reaction Rh(Me-amd)* → Rh* + Me-amd* on Rh(111), Me-amd: N,N'-dimethylacetamidinate by harmonic transition-state theory on rev-vdW-DF2 (remark: this method missed its lab check on barriers; the saddle has no imaginary mode on a rigid slab) → log10 of the forward rate constant in s⁻¹ at 200 °C 11.7, log10 of the forward rate constant in s⁻¹ at 300 °C 11.9, log10 of the forward rate constant in s⁻¹ at 400 °C 12.0, log10(k_rev/s⁻¹) at 300 °C, per site at unit coverages 11.5
loss of one I atom from adsorbed TiNI2 to the N/Ti-terminated TiN(100) surface, leaving TiNI* and I* by harmonic transition-state theory on rev-vdW-DF2 (remark: this method missed its lab check on barriers; the saddle has no imaginary mode on a rigid slab) → log10 of the forward rate constant in s⁻¹ at 200 °C -1.4, log10 of the forward rate constant in s⁻¹ at 300 °C 1.0, log10 of the forward rate constant in s⁻¹ at 400 °C 2.7, log10(k_rev/s⁻¹) at 300 °C, per site at unit coverages 9.4
elementary step CH3C* + O* → CH2C* + OH* on Ru(10-15) by harmonic transition-state theory on rev-vdW-DF2 (remark: this method missed its lab check on barriers) → log10 of the forward rate coefficient in s⁻¹ per surface site at 200 °C, for unit coverages of the reactants 1.2, log10 of the forward rate coefficient in s⁻¹ per surface site at 300 °C, for unit coverages of the reactants 3.1, log10 of the forward rate coefficient in s⁻¹ per surface site at 400 °C, for unit coverages of the reactants 4.4, log10(k_rev/s⁻¹) at 300 °C, per site at unit coverages 2.5
bond scission of adsorbed Mo(OH)Cl4 that gives MoOCl4* and H* on molybdenum (110) by harmonic transition-state theory on rev-vdW-DF2 (remark: this method missed its lab check on barriers; further bonds break past the saddle) → log10 of the forward rate constant in s⁻¹ at 200 °C 6.5, log10 of the forward rate constant in s⁻¹ at 300 °C 7.7, log10 of the forward rate constant in s⁻¹ at 400 °C 8.6, log10(k_rev/s⁻¹) at 300 °C, per site at unit coverages -2.2
the reaction Ir(acac)(CO)* → Ir(CO)* + acac* on Ir(111), acac: acetylacetonate by harmonic transition-state theory on rev-vdW-DF2 (remark: this method missed its lab check on barriers; the saddle has no imaginary mode on a rigid slab) → log10 of the forward rate constant in s⁻¹ at 200 °C 4.7, log10 of the forward rate constant in s⁻¹ at 300 °C 6.0, log10 of the forward rate constant in s⁻¹ at 400 °C 7.0, log10(k_rev/s⁻¹) at 300 °C, per site at unit coverages 9.9
the reaction Al(CH3CH(CH2)CH3)3Cl* → Al(CH3CH(CH2)CH3)3* + Cl* on Al/Ni-terminated NiAl(110) by harmonic transition-state theory on r2SCAN+rVV10//rev-vdW-DF2 (remark: the same calculation in rev-vdW-DF2 missed its lab check on barriers) → log10 of the forward rate constant in s⁻¹ at 200 °C 8.0, log10 of the forward rate constant in s⁻¹ at 300 °C 9.0, log10 of the forward rate constant in s⁻¹ at 400 °C 9.7, log10(k_rev/s⁻¹) at 300 °C, per site at unit coverages 6.5
Al(C2H5)2* → Al(C2H5)* + C2H5* on Al/Co-terminated CoAl(110) by harmonic transition-state theory on r2SCAN+rVV10//rev-vdW-DF2 (remark: the same calculation in rev-vdW-DF2 missed its lab check on barriers; the slab's lower magnetic state isn't used) → log10 of the forward rate constant in s⁻¹ at 200 °C 12.3, log10 of the forward rate constant in s⁻¹ at 300 °C 12.3, log10 of the forward rate constant in s⁻¹ at 400 °C 12.3, log10(k_rev/s⁻¹) at 300 °C, per site at unit coverages 7.2
fragmentation of adsorbed SiH2Cl2 into adsorbed SiH2Cl and one chlorine adatom on the Si-terminated (111) face of C54 TiSi2 precovered with bromine at an areal density of 8.8 atoms/nm², A = 1.36 nm² by harmonic transition-state theory on RPBE//rev-vdW-DF2 (remark: the surface itself rearranges; the layer rearranges into a lower form than its reference; the layer has a lower arrangement that the search missed; counts from the reactant's rearranged layer; the top may be too high, as its layer is in a higher form than the reactant's; the search may have missed a lower arrangement of the layer; may include a further rebuilding of the surface; the layer is metastable; only an estimate, as no saddle converged; the reactant is unbound in this method, so this means little) → log10 of the forward rate constant in s⁻¹ at 200 °C -30.8, log10 of the forward rate constant in s⁻¹ at 300 °C -23.4, log10 of the forward rate constant in s⁻¹ at 400 °C -18.2